Calculated properties

a calculation of the electrons' pair interaction (RPA screening on LDA's bands) predicts that InPb3 (Pm-3m) has a Fermi-surface-averaged screened Coulomb interaction μ of 0.24.
a calculation of the electrons' pair interaction (RPA screening on LDA's bands) predicts that LiFeAl2 (P4/mmm) has a Fermi-surface-averaged screened Coulomb interaction μ of 0.29.